* Ti2Pd8P (Immm): r²SCAN Ti-3d N(E_F) per eV per Ti atom 0.59, Pd-4d N(E_F) per eV per Pd atom 0.13, P-3p N(E_F) per eV per P atom 0.15
* Zr11Ir4Zn9 (Cmmm, no. 65): r²SCAN Zr-4d N(E_F) per eV per Zr atom 0.67, Ir-5d N(E_F) per eV per Ir atom 0.27, Zn-3d N(E_F) per eV per Zn atom 0.010
* Ti5Nb5Ge6 (Amm2, no. 38): r²SCAN Ti-3d N(E_F) per eV per Ti atom 1.02, Nb-4d N(E_F) per eV per Nb atom 0.90, Ge-4s N(E_F) per eV per Ge atom 0.021, Ge-4p N(E_F) per eV per Ge atom 0.10
* Mg14ZrV (Amm2, no. 38): r²SCAN Zr-4d N(E_F) per eV per Zr atom 1.45, V-3d N(E_F) per eV per V atom 0.68
* Sr2AgRhO5 (Cmcm, no. 63): r²SCAN Ag-4d N(E_F) per eV per Ag atom 0.39, Sr-4d N(E_F) per eV per Sr atom 0.035, Rh-4d N(E_F) per eV per Rh atom 0.94, O-2p N(E_F) per eV per O atom 0.28
* La2MgGaSe5 (Cmc2_1, no. 36): r2SCAN+rVV10 La-5d N(E_F) per eV per La atom 0.48, La-4f N(E_F) per eV per La atom 0.16, Ga-4s N(E_F) per eV per Ga atom 0.19, Ga-4p N(E_F) per eV per Ga atom 0.086, Se-4p N(E_F) per eV per Se atom 0.053
* Cr3Co3B8 (Pmm2, no. 25): r²SCAN Cr-3d N(E_F) per eV per Cr atom 0.92, Co-3d N(E_F) per eV per Co atom 0.62, B-2p N(E_F) per eV per B atom 0.076
* Ba8MgIn2 (C2/m, no. 12): r²SCAN Ba-5d N(E_F) per eV per Ba atom 0.62, In-5s N(E_F) per eV per In atom 0.017, In-5p N(E_F) per eV per In atom 0.72
* TmCo4B4 (P4_2/nmc, no. 137): r²SCAN Tm-5d N(E_F) per eV per Tm atom 0.26, Co-3d N(E_F) per eV per Co atom 0.51, B-2p N(E_F) per eV per B atom 0.15
* Zr3Se (P42/n): r²SCAN Zr-4d N(E_F) per eV per Zr atom 0.76, Se-4p N(E_F) per eV per Se atom 0.057
* BaCuP2 (P2/m, no. 10): r²SCAN Ba-5d N(E_F) per eV per Ba atom 0.16, Cu-3d N(E_F) per eV per Cu atom 0.090, P-3p N(E_F) per eV per P atom 0.32
* In3Ga (Pmmn): r²SCAN In-5s N(E_F) per eV per In atom 0.13, In-5p N(E_F) per eV per In atom 0.27, Ga-4s N(E_F) per eV per Ga atom 0.082, Ga-4p N(E_F) per eV per Ga atom 0.32
* BaLa2In2 (P4/mbm, no. 127): r²SCAN Ba-5d N(E_F) per eV per Ba atom 0.67, La-5d N(E_F) per eV per La atom 1.12, La-4f N(E_F) per eV per La atom 0.18, In-5s N(E_F) per eV per In atom 0.061, In-5p N(E_F) per eV per In atom 0.80
* Sm2Zn17 (P6_3/mmc, no. 194): r²SCAN Sm-5d N(E_F) per eV per Sm atom 0.74, Zn-3d N(E_F) per eV per Zn atom 0.006
* ScAgAu2 (Pmmn, no. 59): r²SCAN Sc-3d N(E_F) per eV per Sc atom 0.87, Ag-4d N(E_F) per eV per Ag atom 0.038, Au-5d N(E_F) per eV per Au atom 0.064
* SrCa2Pd6Pt3 (R-3m, no. 166): r²SCAN Sr-4d N(E_F) per eV per Sr atom 0.22, Ca-3d N(E_F) per eV per Ca atom 0.11, Pd-4d N(E_F) per eV per Pd atom 0.71, Pt-5d N(E_F) per eV per Pt atom 0.79
* La2In3Ga (Pmm2, no. 25): r²SCAN La-5d N(E_F) per eV per La atom 0.88, La-4f N(E_F) per eV per La atom 0.061, In-5s N(E_F) per eV per In atom 0.013, In-5p N(E_F) per eV per In atom 0.20, Ga-4s N(E_F) per eV per Ga atom 0.018, Ga-4p N(E_F) per eV per Ga atom 0.21
* Ta4VMo5 (P4/mmm, no. 123): r²SCAN Ta-5d N(E_F) per eV per Ta atom 0.37, V-3d N(E_F) per eV per V atom 0.75, Mo-4d N(E_F) per eV per Mo atom 0.60
* La5RuPt2 (C2/m, no. 12): r²SCAN La-5d N(E_F) per eV per La atom 0.76, La-4f N(E_F) per eV per La atom 0.080, Ru-4d N(E_F) per eV per Ru atom 0.20, Pt-5d N(E_F) per eV per Pt atom 0.060
* Ca4AuInN2 (Amm2, no. 38): r²SCAN Ca-3d N(E_F) per eV per Ca atom 0.10, Au-5d N(E_F) per eV per Au atom 0.046, In-5s N(E_F) per eV per In atom 0.024, In-5p N(E_F) per eV per In atom 0.77, N-2p N(E_F) per eV per N atom 0.083
* Sc5PtCu2 (I4/mcm): r²SCAN Sc-3d N(E_F) per eV per Sc atom 1.27, Pt-5d N(E_F) per eV per Pt atom 0.20, Cu-3d N(E_F) per eV per Cu atom 0.10
* tau-boride Ni21B6Sb2: r²SCAN Ni-3d N(E_F) per eV per Ni atom 0.69, B-2p N(E_F) per eV per B atom 0.20, Sb-5s N(E_F) per eV per Sb atom 0.14, Sb-5p N(E_F) per eV per Sb atom 0.24
* Pt2Cu2P (Ccc2): r²SCAN Pt-5d N(E_F) per eV per Pt atom 0.33, Cu-3d N(E_F) per eV per Cu atom 0.13, P-3p N(E_F) per eV per P atom 0.39
* Sr3AgAl4 (Pmmn, no. 59): r²SCAN Sr-4d N(E_F) per eV per Sr atom 0.35, Ag-4d N(E_F) per eV per Ag atom 0.080, Al-3p N(E_F) per eV per Al atom 0.47